Calculations on atomic Cl adsorbed on Cu(111) with optB88-vdW//rev-vdW-DF2 (remark: the same calculation in rev-vdW-DF2 missed its lab check on binding energies) yield a harmonic ΔG_ads at 200 °C, 10 Pa of -2.35 eV, a harmonic ΔG_ads at 300 °C, 10 Pa of -2.15 eV and a harmonic ΔG_ads at 400 °C, 10 Pa of -1.95 eV.

With HSE06//r²SCAN+rVV10, we obtain for the reaction OH(surface) + 1/2 Cl2(g) → Cl(surface) + 1/2 O2(g) + 1/2 H2(g) on OH-covered am-SiO2 in a rearranged geometry, with 1.4 × 10¹⁴ OH/cm² replaced by Cl (1.45 nm² surface cell) (remark: not checked against measurements; one patch of a glass that a learned potential made) a mean reaction energy between zero coverage and this coverage of 1.82 eV.

Calculations on 413 MAX phase AlTi4N3 (structure optimized with r2SCAN) with PBEsol + Boltzmann transport with a constant mean free path (remark: the same calculation in r2SCAN missed its lab check; a component's sign depends on the scattering that is assumed) yield an ordinary Hall effect (OHE) coefficient in a weak a-axis magnetic field at 295 K (negative for electrons) of 5.56 ×10⁻¹⁰ m³/C, a low-field ordinary R_H (295 K, H ∥ c) of -19.8 ×10⁻¹⁰ m³/C and a direction-averaged ordinary low-field Hall coefficient R_H at 295 K (negative for electrons) of -2.90 ×10⁻¹⁰ m³/C.

Calculations on the gas-phase dissociative ionization e⁻ + AsCl2(OEt) → AsCl(OEt) + Cl⁺ + 2 e⁻ with B2GP-PLYP-D3(BJ)//ωB97X-D3(BJ) (remark: not checked against measurements) yield a thermodynamic threshold (T = 0 K) of 16.25 eV.

Calculations on CaNi12B6 [R-3m] (r2SCAN structure) with r2SCAN meta-GGA yield an areal ballistic conductance for transport normal to the (0001) plane of 0.538 ×10¹⁵ S/m², an areal ballistic conductance for transport normal to the (10-10) plane of 0.523 ×10¹⁵ S/m², an areal ballistic conductance for transport normal to the (11-20) plane of 0.508 ×10¹⁵ S/m² and an areal ballistic conductance for transport normal to the (10-11) plane of 0.525 ×10¹⁵ S/m².

Calculations on the gas-phase reaction CH3C(CH3)NH → CH3CNH + CH3 with a collision-limit estimate on PBE0-D3(BJ) with Lindemann falloff (remark: not checked against measurements) yield a log10 of an upper bound on the rate constant in s⁻¹ at 300 °C, in 100 Pa of N2 of -14.2.

With B3LYP-D4/C-PCM with no outer waters, we obtain for [Zr(NH2O)(OH)(H2O)5]²⁺(aq) (distorted dodecahedral, singlet, ligand bound by 1 O on N and 1 amine N; ligand, in any protonation state: hydroxylamine) an O–H bond length for the most positively charged H of 0.972 Å, a zero-point energy (ZPE) of 440.1 kJ mol⁻¹ and a CN of Zr of 8.

Calculations on an M-phase (P21/c) HfO2 (-111) film with 6 layers of metal ions and vacuum on both sides (bare slab, 2 Sm_Hf + 1 V_O per 44 Å² cell, Sm in the 2nd cation layer) with r²SCAN on r²SCAN+rVV10 geometries (remark: the same calculation in r2SCAN+rVV10 missed its lab check) yield a segregation energy from the film's middle (negative if favorable) of -0.360 eV per Sm.

Calculations on near-surface B out-diffusion in tetragonal MoSi2(112) (Si-terminated) (areal density 1.2 B atoms/nm², from the strongest binding site no more than 2.15 Å below the surface to the strongest one on it) with RPBE on rescaled rev-vdW-DF2 geometries (remark: not checked against measurements) yield an overall activation energy (no ZPE) of 0.87 eV.

Calculations on a surface Zn atom (bonded to 4 O; 2.5 Å below the adsorbate-free surface's top heavy atom) beside the adsorbed product of the step O-H* + AlMe3 → O-AlMe2* + CH4 on InGaZnO4 (amorphous, 6.9 surface OH per nm²) (adsorbed at an areal density of 0.86/nm²) with r²SCAN on r²SCAN+rVV10 geometries (remark: one small patch, and a learned potential made the glass; the surface is metastable, as it has a lower form; the product may have lower forms) yield a Bader charge on Zn in the ground state of 1.31 e and a QTAIM charge of Zn in the presence of the core hole, including the hole's charge of 1.91 e.

With DFT (PBEsol), we obtain for perovskite BaTiO3 with 1 V_Ba + 1 V_O per 8 f.u. (lowest-energy configuration found, relaxed to zero stress, space group Cm) (remark: not checked against measurements) a wavenumber of the lowest-lying optic mode at the Brillouin-zone centre (38-atom cell, no LO–TO splitting) of 88 cm-1 and a highest Γ-point optical phonon frequency (38-atom cell, without LO-TO splitting) of 856 cm-1.

With r2SCAN meta-GGA, we obtain for slip by 1/2[1-10] on (111) in PtAl2 [Fm-3m] (between atomic planes 0.85 Å apart, between its closer planes) (remark: not checked against measurements) an unstable SFE with out-of-plane relaxation only of 2252 mJ/m², a normalized displacement at the GSFE curve maximum, with atoms relaxed only normal to the fault plane of 0.5 and an ideal shear strength (atoms relaxed only normal to the slip plane) of 22.66 GPa.

Calculations on Hf(NH)I4 on Hf/N-terminated HfN(100) with rev-vdW-DF2 (remark: the program warned about an electronic state) yield an internal N-H bond length of the adsorbate of 1.02 Å.

With RPBE, we obtain for the jump of one solute Mg atom into a neighboring Al vacancy in Al [Fm-3m] (2.83 Å jump with fractional vector 0, 0.5, 0.5) (remark: not checked against measurements) a forward hop barrier of 0.43 eV.

With r²SCAN-D4//ωB97X-D3(BJ), we obtain for V(CF3)Cl3 → V(CF3)Cl2 + Cl (gas phase) (remark: not checked against measurements) a BDE(0 K) of 3.69 eV.

Calculations on the reaction Si-H + CH3OH → Si-OCH3 + H2 of one molecule with one Si-H bond in Si36N22C28H54 model of a-SiCN:H at 39 at% H (at one 1.5 Å bond picked as typical, with the attacked Si bonded to 1 H, 1 N and 2 C, and the leaving H to 1 Si, before the molecule comes) with r²SCAN+rVV10 (remark: the glass is a bond-switching model) yield a net charge on the attacked Si by Bader partitioning of 2.77 e and a q_Bader(leaving H) of -0.67 e.

Calculations on gaseous Co(allyl)(CO) (name: (allyl)(carbonyl)cobalt) with ωB97X-D3(BJ) yield a Hirshfeld atomic charge of Co of 0.20 e, an allyl Hirshfeld charge of -0.18 e, a Hirshfeld (stockholder) charge of bound CO of -0.02 e, an integrated spin density on the Co atom (Hirshfeld partitioning) of 1.89, a Hirshfeld spin population on the allyl ligand of 0.10 and a Hirshfeld spin density on the CO ligand of 0.01.

Calculations on the Co(0001)-mediated dissociation AlH(N(CH3)3)_ad → Al(N(CH3)3)_ad + H_ad with harmonic transition-state theory on optB88-vdW//rev-vdW-DF2 (remark: the same calculation in rev-vdW-DF2 missed its lab check on barriers) yield a log10 of the reverse rate coefficient in s⁻¹ per surface site at 300 °C, for unit coverages of the reacting species of 11.7.

With r²SCAN+rVV10, we obtain for a shorted capacitor of polar (Pca21) Hf0.5Zr0.5O2 (001) between B-ended ZrB2(0001) electrodes (8 cation planes thick, ordered alloy, AlB2-type ZrB2 strained to fit the film, abrupt single-domain model, polarization counted from cubic fluorite, at the interface that the polarization points toward) (remark: not checked against measurements; the film reconstructed here) a vertical distance between the outermost film cations and the electrode's surface plane of 2.16 Å, an out-of-plane buckling of the electrode's atomic layer adjacent to the film of 0.32 Å, an electrode Bader charge (half nearest the interface) of -0.82 e/nm², an average Bader charge of the film's outermost O atoms of -1.40 e and a maximum height of the film's O atoms above its outermost cation plane of 0.84 Å.

Calculations on gaseous MnMe(CO)3 (name: tricarbonyl(methyl)manganese) with ωB97M-V//ωB97X-D3(BJ) yield a weight of Mn-centered 3d orbitals in the relaxed anion's excess-electron orbital of 64 %, a weight of C-centered 2p orbitals in the relaxed anion's excess-electron orbital of 16 %, a weight of C-centered 2s orbitals in the relaxed anion's excess-electron orbital of 8 %, a weight of O-centered 2p orbitals in the relaxed anion's excess-electron orbital of 7 %, a fraction of the excess-electron orbital not spanned by the occupied free-atom shells at the anion equilibrium geometry of 5 % and an RMS orbital radius of the additional electron in the relaxed negative ion of 1.5 Å.

With LAK on r²SCAN geometries, we obtain for an O atom (neighbours Zn at 1.98 Å (which has 4 O), Zn at 2.01 Å (5 O), In at 2.13 Å (5 O), In at 2.24 Å (5 O); 2.95 Å from the defect) at an O vacancy (charge +1; the missing O was bonded to 4 In; nearest metals In at 2.2 Å, In at 2.3 Å, In at 2.4 Å, In at 2.5 Å and In at 3.2 Å) in non-crystalline In–Ga–Zn oxide with [In]:[Ga]:[Zn] = 4:2:3 (remark: not checked against measurements; a learned potential made the glass; it may ionize in a larger cell; this form is never the stable one in HSE06) a ¹⁷O a_iso of -49.2 MHz, a principal ¹⁷O HFCC (smallest in magnitude) of -42.5 MHz, an intermediate-magnitude principal component of the oxygen-17 hyperfine interaction of -42.6 MHz and a principal value of A(¹⁷O) with the largest magnitude of -62.5 MHz.

With HSE06 on r²SCAN+rVV10 geometries, we obtain for a 5-layer stack of WSe2 in AbA BcB CaC BcB CaC stacking (sites lettered from the bottom, anions in capitals) (remark: not checked against measurements) a theoretical E_g of 1.64 eV.

Calculations on N_i migration in hexagonal palladium silicide (Pd2Si) [P-62m] (∥ [001], fastest axis) with r²SCAN+rVV10 + harmonic transition-state theory on rescaled r²SCAN geometries and vibrations (remark: not checked against measurements; one saddle of the network is mostly a move of host atoms, with an assumed prefactor) yield a log10 of the diffusion coefficient in m²/s at 100 °C of -22.1, a log10 of the diffusion coefficient in m²/s at 400 °C of -15.3, a log10 of the diffusion coefficient in m²/s at 800 °C of -12.2, a diffusion activation energy Q (from the slope of the Arrhenius plot at 400 °C) of 1.13 eV and a common logarithm of the diffusion frequency factor D₀ in m²/s at 400 °C of -6.8.

With r²SCAN+rVV10, we obtain for B-doped wurtzite AlN with B on 25% of cation sites, filling adjacent (0001) planes one after another (Al36B12N48 cell at zero stress, uniform ferroelectric switching through the h-BN-like structure) a spontaneous polarization P_s (half the switched charge along c) of 147.9 μC cm⁻², an average anion displacement relative to the cations of 1.216 Å and an effective anion charge averaged over the switching path of -2.97 e.